| crystal | case | theory | remark | Zn 1s binding energy shift in the initial-state approximation, relative to the Zn mean in the pristine film [eV] | Zn 1s binding energy shift in the initial-state approximation, relative to the same atom without the defect [eV] |
|---|---|---|---|---|---|
| low-density a-InGaZnO<sub>4</sub> (ρ = 4.75 g/cm³) | Zn atom (bonded to 3 O; 2.43 Å from the defect) at two interstitial H from a split H2 (charge 0; as one H on metal and a hydroxyl; the metals nearest to either H are In at 1.7 Å, Zn at 2.4 Å, Zn at 2.4 Å, In at 2.8 Å and Zn at 3.4 Å) | DFT (r2SCAN) | not checked against measurements; a learned potential made the glass; the structure isn't a minimum in HSE06; with the core hole its sign may differ | 1.11 | 0.76 |
| amorphous In-Ga-Zn oxide (In:Ga:Zn = 2:1:3) | Zn atom (bonded to 4 O; 2.78 Å from the defect) at an O vacancy holding one H (charge +1; as H on metal; the missing O was bonded to 3 In and 1 Zn; nearest metals In at 2.0 Å, Zn at 2.3 Å, In at 2.4 Å, In at 2.5 Å and Zn at 2.8 Å) | DFT (r2SCAN) | not checked against measurements; a learned potential made the glass; without the cell's charged background, about 0.2 eV higher per unit of positive charge; with the core hole its sign may differ | -0.15 | 0.04 |
| amorphous In-Zn-O with In:Zn = 1:5 | Zn atom (bonded to 4 O; 2.31 Å from the defect) at interstitial H (charge +1; as a hydroxyl; nearest metals Zn at 2.3 Å, Zn at 2.3 Å, Zn at 2.6 Å, Zn at 2.6 Å and Zn at 2.7 Å) | DFT (r2SCAN) | not checked against measurements; a learned potential made the glass; without the cell's charged background, about 0.2 eV higher per unit of positive charge; with the core hole its sign may differ | 0.04 | 0.14 |
| non-crystalline In–Ga–Zn oxide with [In]:[Ga]:[Zn] = 1:1:4 | Zn atom (neighbours O at 1.84, 1.85 and 1.96 Å; nearest metal Zn at 2.77 Å; 3.69 Å from the defect) at an O vacancy (charge +2; the missing O was bonded to 1 Ga and 3 Zn; nearest metals Ga at 1.8 Å, Zn at 2.0 Å, Zn at 2.3 Å, Zn at 2.5 Å and Ga at 2.9 Å) | DFT (r2SCAN) | not checked against measurements; a learned potential made the glass; without the cell's charged background, about 0.2 eV higher per unit of positive charge; with the core hole its sign may differ | 0.90 | 1.31 |
| amorphous In-Zn-O with In:Zn = 1:2 | Zn atom (bonded to 4 O; 2.50 Å from the defect) at an O vacancy (charge +2; the missing O was bonded to 2 In and 2 Zn; nearest metals In at 2.4 Å, In at 2.4 Å, Zn at 2.5 Å, Zn at 2.5 Å and Zn at 2.8 Å) | DFT (r2SCAN) | not checked against measurements; a learned potential made the glass; includes a lasting rearrangement of the glass; without the cell's charged background, about 0.2 eV higher per unit of positive charge; with the core hole its sign may differ | 0.34 | 0.26 |
| amorphous In-Zn oxide (In:Zn = 2:1) | Zn atom (bonded to 4 O; 2.77 Å from the defect) at interstitial H (charge -1; as a hydroxyl; nearest metals Zn at 2.4 Å, In at 2.6 Å, In at 2.7 Å, Zn at 2.8 Å and In at 2.9 Å) | DFT (r2SCAN) | not checked against measurements; a learned potential made the glass; it may ionize in a larger cell; metals trap two of the electrons, and in HSE06 such forms are almost never as stable as charge +1; includes a lasting rearrangement of the glass; without the cell's charged background, about 0.2 eV higher per unit of positive charge; with the core hole its sign may differ | 0.27 | 0.26 |
| non-crystalline In–Ga–Zn oxide with [In]:[Ga]:[Zn] = 4:1:1 | Zn atom (bonded to 4 O; 2.89 Å from the defect) at an O vacancy holding one H (charge -1; as H on metal; the missing O was bonded to 2 In, 1 Ga and 1 Zn; nearest metals In at 1.7 Å, Ga at 1.8 Å, Zn at 2.3 Å, In at 2.5 Å and Zn at 3.8 Å) | DFT (r2SCAN) | not checked against measurements; a learned potential made the glass; metals trap two of the electrons, and in HSE06 such forms are almost never as stable as charge +1; without the cell's charged background, about 0.2 eV higher per unit of positive charge; with the core hole its sign may differ | -0.22 | 0.10 |
| amorphous Ga-Zn-O with Ga:Zn = 2:1 | Zn atom (bonded to 4 O; 3.81 Å from the defect) (the higher in shift of 2 such) at an O vacancy (charge 0; the missing O was bonded to 2 Ga and 1 Zn; nearest metals Ga at 1.4 Å, Ga at 1.7 Å, Zn at 2.1 Å, Ga at 3.5 Å and Ga at 3.8 Å) | DFT (r2SCAN) | not checked against measurements; a learned potential made the glass; with the core hole its sign may differ | 0.22 | -0.03 |
| non-crystalline In–Ga–Zn oxide with [In]:[Ga]:[Zn] = 1:3:2 | Zn atom (bonded to 5 O; to 4 O without the defect; 3.70 Å from the defect) at an O vacancy holding one H (charge +1; as H on metal; the missing O was bonded to 2 Ga and 1 Zn; nearest metals Ga at 1.8 Å, Zn at 2.0 Å, Ga at 2.8 Å, Zn at 3.3 Å and Ga at 3.5 Å) | DFT (r2SCAN) | not checked against measurements; a learned potential made the glass; includes a lasting rearrangement of the glass; without the cell's charged background, about 0.2 eV higher per unit of positive charge; with the core hole its sign may differ | 0.02 | -0.07 |
| non-crystalline In–Ga–Zn oxide with [In]:[Ga]:[Zn] = 1:3:6 | Zn atom (bonded to 4 O; 3.32 Å from the defect) at an O vacancy with one H 3.7 Å away (charge -1; as H on metal; the missing O was bonded to 1 Ga and 3 Zn; the metals nearest to the vacant site are Ga at 1.3 Å, Ga at 1.7 Å, Zn at 2.3 Å, Zn at 3.3 Å and Zn at 3.4 Å) | DFT (r2SCAN) | not checked against measurements; a learned potential made the glass; metals trap two of the electrons, and in HSE06 such forms are almost never as stable as charge +1; without the cell's charged background, about 0.2 eV higher per unit of positive charge; with the core hole its sign may differ | 0.15 | -0.20 |
| amorphous In-Zn oxide (In:Zn = 1:1) | Zn atom (bonded to 4 O; 3.66 Å from the defect) (the lower in shift of 2 such) at an O vacancy holding one H (charge -1; as H on metal; the missing O was bonded to 1 In and 2 Zn; nearest metals Zn at 1.7 Å, Zn at 1.9 Å, In at 2.1 Å, Zn at 3.3 Å and Zn at 3.5 Å) | DFT (r2SCAN) | not checked against measurements; a learned potential made the glass; it may ionize in a larger cell; metals trap two of the electrons, and in HSE06 such forms are almost never as stable as charge +1; without the cell's charged background, about 0.2 eV higher per unit of positive charge; with the core hole its sign may differ | 0.07 | 0.04 |
| amorphous Ga-Zn-O with Ga:Zn = 1:5 | Zn atom (bonded to 3 O; to 4 O without the defect; 2.55 Å from the defect) at an O vacancy (charge +2; the missing O was bonded to 4 Zn; nearest metals Zn at 2.1 Å, Zn at 2.6 Å, Zn at 2.7 Å, Zn at 2.8 Å and Zn at 3.4 Å) | DFT (r2SCAN) | not checked against measurements; a learned potential made the glass; without the cell's charged background, about 0.2 eV higher per unit of positive charge; with the core hole its sign may differ | 0.72 | 0.79 |